First-principles data

Si vacancy with added 2 H near the interface of SiO2 on the polar faces of 4H-SiC, 0.7 Å into the 4H-SiC from interface 1, the Si face, (0001), of 4H-SiC against SiO2
functional: HSE06
remark: one site in one model
net spin moment (charge state -1): 1 μB
largest Hirshfeld spin of one atom, on C (charge state -1): 0.59 μB

interstitial H near the SiO2/Si(111) interface, 0.8 Å into the Si from interface 1, bonded to 2 Si at charge +1, bonded to 1 Si at charge -1
functional: HSE06
remark: one site in one model
net spin moment (charge state +1): 0.00 μB
length of the H atom's shortest bond, to Si (charge state +1): 1.606 Å
intrinsic atomic orbital (IAO) charge of the H atom (charge state +1): -0.14 e

N on Si's site with added H near the interface of Si3N4 on Si(001), 4.3 Å into the Si from interface 1
functional: HSE06
remark: one site in one model; the passivant doesn't stay bonded at the defect
net spin moment (charge state 0): 0.00 μB